DFT results

Within r2SCAN+rVV10, a RuO₂(100) [P4₂/mnm]/TiN(100) [Fm3̄m] stack is found to have an ideal work of separation of 2.51 J m-2, a shortest film–substrate distance of 1.80 Å and a CPD of 3.06 eV.
Within r2SCAN+rVV10, Fm-3m HoAs(100) on Im-3m W(100) is found to have an ideal work of separation of 2.67 J m-2, a shortest film–substrate distance of 2.56 Å and a CPD of -0.455 eV.
Within r2SCAN+rVV10, a Cu₂ZnSiS₄(010) [Pmn2₁]/PtS₂(0001) [P3̄m1] stack is found to have an ideal work of separation of 0.501 J m-2, a shortest film–substrate distance of 2.26 Å and an interface dipole potential step ΔV of -0.0361 eV.
Within r2SCAN+rVV10, a NaCl(100) [Fm3̄m]/SrZrO₃(001) [Pnma] stack, fit 4 is found to have an ideal work of separation of 0.494 J m-2, a shortest film–substrate distance of 2.21 Å and an interface dipole potential step ΔV of -1.07 eV.
Within r2SCAN+rVV10, a Li(100) [Im3̄m]/Mo₂C(111) [Pbcn] stack is found to have an ideal work of separation of 2.44 J m-2, a shortest film–substrate distance of 2.03 Å and a CPD of -1.11 eV.
an AlSb(100) [F4̄3m]/AgBr(100) [Fm3̄m] stack was studied in r2SCAN+rVV10, where its ideal work of separation equals 0.904 J m-2, its shortest film–substrate distance equals 2.34 Å and its interface dipole potential step ΔV equals -0.0165 eV.
Within r2SCAN+rVV10, I222 Ag2BaSnS4(010) on R3m InSe(0001) is found to have an ideal work of separation of 0.219 J m-2, a shortest film–substrate distance of 3.47 Å and an interface dipole potential step ΔV of 0.199 eV.
a BeO(101̄0) [P6₃mc]/AgInS₂(110) [I4̄2d] stack was studied in r2SCAN+rVV10, where its ideal work of separation equals 0.782 J m-2, its shortest film–substrate distance equals 2.16 Å and its interface dipole potential step ΔV equals -0.804 eV.
a Pr₂O₂Se(011̄1) [P3̄m1]/CuGaS₂(101) [I4̄2d] stack was studied in r2SCAN+rVV10, where its ideal work of separation equals 0.580 J m-2, its shortest film–substrate distance equals 1.94 Å and its interface dipole potential step ΔV equals -0.655 eV.
a BaGeF₆(101̄0) [R3̄m]/Ag₂BaSnS₄(001) [I222] stack was studied in r2SCAN+rVV10, where its ideal work of separation equals 0.489 J m-2, its shortest film–substrate distance equals 2.71 Å and its interface dipole potential step ΔV equals -0.334 eV.
a Nb₃Ge(110) [Pm3̄n]/BN(110) [F4̄3m] stack was studied in r2SCAN+rVV10 (remark: this method failed a lab check: work of separation), where its ideal work of separation equals 2.55 J m-2.
a V₆C₅(0001) [P3₁12]/CsH(111) [Fm3̄m] stack was studied in r2SCAN+rVV10 (remark: this method failed a lab check: work of separation), where its ideal work of separation equals 0.387 J m-2.
Within r2SCAN+rVV10, Fm-3m HoAs(100) on F-43m InSb(100) (remark: this method failed a lab check: work of separation) is found to have an ideal work of separation of 0.638 J m-2.
an Ir(111) [Fm3̄m]/Sr₃P₂O₈(0001) [R3̄m] stack was studied in r2SCAN+rVV10 (remark: this method failed a lab check: work of separation), where its ideal work of separation equals 0.654 J m-2.
a KErTe₂(0001) [R3̄m]/WSe₂(0001) [P6₃/mmc] stack was studied in r2SCAN+rVV10, where its ideal work of separation equals 0.281 J m-2, its shortest film–substrate distance equals 3.28 Å and its interface dipole potential step ΔV equals -2.23 eV.
a TaO₂(100) [P4₂/mnm]/Bi₄Si₃O₁₂(110) [I4̄3d] stack was studied in r2SCAN+rVV10 (remark: this method failed a lab check: work of separation), where its ideal work of separation equals 0.871 J m-2.